melt-quenched amorphous Al$_{19}$Hf$_{17.5}$O$_{63.5}$ was studied in r2SCAN+rVV10 (remark: a learned potential made the glass), where its Cahill-Pohl minimum thermal conductivity at 300 K equals 1.1 W/(m K), its Cahill-Pohl minimum thermal conductivity at high temperature equals 1.3 W/(m K), its longitudinal speed of sound equals 5.71 km/s and its transverse speed of sound equals 3.01 km/s.
melt-quenched amorphous arsenic-antimony-tellurium (32 at.% As, 31 at.% Sb and 37 at.% Te) was studied in r2SCAN+rVV10 (remark: a learned potential made the glass; its conductivities tend to be high), where its Cahill-Pohl minimum thermal conductivity at 300 K equals 0.27 W/(m K), its Cahill-Pohl minimum thermal conductivity at high temperature equals 0.27 W/(m K), its longitudinal speed of sound equals 2.37 km/s and its transverse speed of sound equals 1.26 km/s.
Within r2SCAN+rVV10, amorphous Si37Ta34Hf29 oxide (remark: a learned potential made the glass) is found to have a Cahill-Pohl minimum thermal conductivity at 300 K of 0.77 W/(m K), a Cahill-Pohl minimum thermal conductivity at high temperature of 0.83 W/(m K), a longitudinal speed of sound of 4.09 km/s and a transverse speed of sound of 2.35 km/s.
Within r2SCAN+rVV10, amorphous Sb19Ge12Se69 (remark: a learned potential made the glass; its conductivities tend to be high) is found to have a Cahill-Pohl minimum thermal conductivity at 300 K of 0.27 W/(m K), a Cahill-Pohl minimum thermal conductivity at high temperature of 0.27 W/(m K), a longitudinal speed of sound of 2.25 km/s and a transverse speed of sound of 1.23 km/s.
Within r2SCAN+rVV10, melt-quenched amorphous In$_{23.9}$Ge$_{11.2}$Sn$_{2.2}$O$_{62.7}$ (remark: a learned potential made the glass) is found to have a Cahill-Pohl minimum thermal conductivity at 300 K of 0.90 W/(m K), a Cahill-Pohl minimum thermal conductivity at high temperature of 1.0 W/(m K), a longitudinal speed of sound of 4.90 km/s and a transverse speed of sound of 2.50 km/s.
melt-quenched amorphous germanium-arsenic-selenium (29 at.% Ge, 38 at.% As and 33 at.% Se) was studied in r2SCAN+rVV10 (remark: a learned potential made the glass; its conductivities tend to be high), where its Cahill-Pohl minimum thermal conductivity at 300 K equals 0.38 W/(m K), its Cahill-Pohl minimum thermal conductivity at high temperature equals 0.39 W/(m K), its longitudinal speed of sound equals 2.92 km/s and its transverse speed of sound equals 1.64 km/s.
Within r2SCAN+rVV10, amorphous Zn53Sn38Ga9 oxide (remark: a learned potential made the glass) is found to have a Cahill-Pohl minimum thermal conductivity at 300 K of 0.96 W/(m K), a Cahill-Pohl minimum thermal conductivity at high temperature of 1.1 W/(m K), a longitudinal speed of sound of 5.17 km/s and a transverse speed of sound of 2.61 km/s.
melt-quenched amorphous Zr$_{21}$Hf$_{13.8}$La$_{2.6}$O$_{40.7}$N$_{21.9}$ was studied in r2SCAN+rVV10 (remark: a learned potential made the glass), where its Cahill-Pohl minimum thermal conductivity at 300 K equals 0.94 W/(m K), its Cahill-Pohl minimum thermal conductivity at high temperature equals 1.1 W/(m K), its longitudinal speed of sound equals 5.25 km/s and its transverse speed of sound equals 2.73 km/s.